First-principles data

an extra Na atom in amorphous LaAlO3 (charge +1, Fermi level at mid-gap, mean over cells' lowest sites) was studied in PBEsol on r2SCAN geometries (remark: not checked against measurements; a learned potential made the glass), where its E_sol (ref. bulk Na) equals -0.98 eV and its E_sol vs. isolated Na atom equals -2.14 eV.
an extra Ga atom in phosphosilicate glass with one P to eight Si (charge +1, Fermi level at mid-gap, mean over cells' lowest sites) was studied in HSE06 on r2SCAN geometries (remark: not checked against measurements; the glass is a bond-switching model), where its E_sol vs. isolated Ga atom equals -2.29 eV.
Within DFT-r2SCAN, P bound to the Al vacancy in tetragonal TiAl [P4/mmm] (P neighboring 8 Ti and 4 Al, vacancy creation included, reference states: P2(g) for added P, elemental aluminum for removed Al) (remark: not checked against measurements; run without spin, though r2SCAN would give the crystal moments) is found to have a heat of solution without zero-point correction of -1.47 eV and a dissolution energy including zero-point vibrational energy of -1.46 eV.
Mn_Si in orthorhombic NiSi [Pnma] (rich conditions defined by equilibrium with the elemental solids or by vacancy formation energies falling to zero, other intermetallic or compound phases disregarded) was studied in PBEsol on r2SCAN geometries (remark: not checked against measurements), where its E_sol(Mn), Ni-rich, μ_Mn = E_bulk(Mn) equals 0.55 eV and its E_sol(Mn), Si-rich, μ_Mn = E_bulk(Mn) equals 1.73 eV.
One Kr atom in a-BN (sp²) (most stable site in a single supercell, center 2.76 Å from the nearest unperturbed host atom, shortest guest–host distance d(Kr–N) = 3.01 Å) was studied in rev-vdW-DF2 on r2SCAN+rVV10 geometries (remark: not checked against measurements; the glass is a bond-switching model), where its incorporation energy relative to the isolated gas species (negative if bound) equals 0.32 eV.
Within RPBE on r2SCAN geometries, Si_Ru in cubic RuAl [Pm-3m] (rich conditions defined by equilibrium with the elemental solids or by vacancy formation energies falling to zero, other intermetallic or compound phases disregarded) (remark: not checked against measurements) is found to have an E_sol(Si), Ru-rich, μ_Si = E_bulk(Si) of 0.73 eV and an E_sol(Si), Al-rich, μ_Si = E_bulk(Si) of -0.54 eV.
Within DFT-r2SCAN, B_i in cubic CoAl [Pm-3m] (B in its ground-state site, adjacent to 2 Co and 4 Al, alpha-rhombohedral boron as the reference state) (remark: not checked against measurements; run without spin, though r2SCAN would give the crystal moments) is found to have a heat of solution without zero-point correction of 3.45 eV.
Within r2SCAN+rVV10, one CO2 molecule in densified amorphous SiO2 (at one cell's lowest site, centred 2.53 Å from the nearest atom of the undisturbed glass, closest contact C to O 2.66 Å) (remark: not checked against measurements; the glass is a bond-switching model) is found to have an incorporation energy relative to the isolated gas species (negative if bound) of -0.24 eV and an E_sol(with ZPE) − E_sol(without ZPE) of 0.04 eV.
an added Mg atom in a-Ti42C17N41 (largest-void insertion with ionic relaxation, mean of the per-site values) was studied in PBEsol on r2SCAN geometries (remark: not checked against measurements; a learned potential made the glass), where its E_sol (ref. bulk Mg) equals -1.02 eV.
an added Al atom in a-AlN (q = 0, ensemble mean over amorphous models, lowest-energy site in each) was studied in DD-PBE0 on r2SCAN geometries (remark: not checked against measurements; a learned potential made the glass; charge or spin leaves the guest in some cells; an electronic state is unsure), where its E_sol vs. isolated Al atom equals -2.49 eV.
an extra Au atom in amorphous Ru50Ta50 (relaxed from the largest voids, mean over sites) was studied in DFT-r2SCAN (remark: not checked against measurements; a learned potential made the glass), where its E_sol (ref. bulk Au) equals 0.57 eV and its transition-state solution energy for the easiest hop, relative to bulk gold equals 2.01 eV.
Within DD-PBE0 on r2SCAN geometries, an added Cu atom in a-WO3 (net charge +2, Fermi energy at midgap, cell average over ground-state sites) (remark: not checked against measurements; a learned potential made the glass; the glass settled further in some cells) is found to have an E_sol vs. isolated Cu atom of -6.41 eV.
Within RPBE on r2SCAN geometries, an added W atom in a-MoN (largest-void insertion with ionic relaxation, mean of the per-site values) (remark: not checked against measurements; a learned potential made the glass) is found to have an E_sol (ref. bulk W) of 0.91 eV.
one excess La atom in methyl-terminated silicate glass (SiCOH) having 2 methyl groups per 3 Si atoms (net charge +1, Fermi energy at midgap, cell average over ground-state sites) was studied in DFT-r2SCAN (remark: not checked against measurements; the glass is a bond-switching model), where its E_sol (ref. bulk La) equals -0.94 eV and its E_sol vs. isolated La atom equals -4.87 eV.
Within r2SCAN+rVV10 on r2SCAN geometries, an added Ru atom in a-Zn2SiO4 (net charge +4, Fermi energy at midgap, cell average over ground-state sites) (remark: not checked against measurements; a learned potential made the glass) is found to have an E_sol (ref. bulk Ru) of 3.16 eV and an E_sol vs. isolated Ru atom of -3.51 eV.
Within DFT-r2SCAN, an extra zinc atom in CH2-bridged organosilicate glass (SiCOH) with a CH2 bridge fraction of 0.25 (net charge +2, Fermi energy at midgap, cell average over ground-state sites) (remark: not checked against measurements; the glass is a bond-switching model) is found to have an E_sol (ref. bulk Zn) of 4.13 eV and an E_sol vs. isolated Zn atom of 2.65 eV.
Within PBEsol on rescaled r2SCAN geometries, N trapped at a vacancy of Ni in Ni3Si [Pm-3m] (N next to 5 Ni, including the vacancy's formation, N taken from N2 gas, removed Ni referred to the pure element) (remark: not checked against measurements) is found to have a heat of solution without zero-point correction of 2.51 eV and a solution energy with zero-point vibrational energy (ZPVE) evaluated at the r2SCAN level of 2.56 eV.
Within PBEsol on rescaled RPBE geometries, O_i in cubic Ni [Fm-3m] (ferromagnetic state, most favorable site, O–Ni coordination number 6, O from gaseous O2) (remark: the same calculation in RPBE missed its lab check on heats of solution) is found to have a heat of solution without zero-point correction of 0.47 eV and a heat of solution with the ZPE correction calculated in RPBE of 0.50 eV.
an added Rh atom in a-Ru50Ti50 (largest-void insertion with ionic relaxation, mean of the per-site values) was studied in PBEsol on r2SCAN geometries (remark: not checked against measurements; a learned potential made the glass), where its E_sol (ref. bulk Rh) equals -0.85 eV and its transition-state solution energy for the easiest hop, relative to bulk rhodium equals 0.47 eV.
Within optB86b-vdW on r2SCAN geometries, Cu on V's site in V2N [P-31m] (remark: not checked against measurements) is found to have a Cu impurity formation energy, referenced to bulk Cu and bulk V of 2.75 eV.
Within RPBE on rescaled r2SCAN geometries, O trapped at a vacancy of Al in IrAl [Pm-3m] (O next to 4 Al and 1 Ir, one Ir atom moved from its own site to a site of Al, including the vacancy's formation, O taken from H2O with release of H2, removed Al referred to the pure element) (remark: not checked against measurements; the real crystal is probably full of vacancies, unlike this ideal one) is found to have a heat of solution without zero-point correction of 4.28 eV and a solution energy with zero-point vibrational energy (ZPVE) evaluated at the r2SCAN level of 4.06 eV.
an extra Sb atom in amorphous Si2N2O (charge +2, Fermi level at mid-gap, mean over cells' lowest sites) was studied in PBEsol on r2SCAN geometries (remark: not checked against measurements; a learned potential made the glass; the guest binds to a flaw of the glass in some cells; this method may prefer other sites), where its E_sol (ref. bulk Sb) equals 3.71 eV and its E_sol vs. isolated Sb atom equals 0.61 eV.
an added Cu atom in hydrogenated amorphous silicon carbide with 42% H (SiC:H) (q = 0, ensemble mean over amorphous models, lowest-energy site in each) was studied in r2SCAN+rVV10 on r2SCAN geometries (remark: not checked against measurements; the glass is a bond-switching model), where its E_sol (ref. bulk Cu) equals 1.74 eV and its E_sol vs. isolated Cu atom equals -2.39 eV.
Within PBEsol on r2SCAN geometries, an extra Ca atom in amorphous AlN (charge +2, Fermi level at mid-gap, mean over cells' lowest sites) (remark: not checked against measurements; a learned potential made the glass) is found to have an E_sol (ref. bulk Ca) of -0.65 eV and an E_sol vs. isolated Ca atom of -2.76 eV.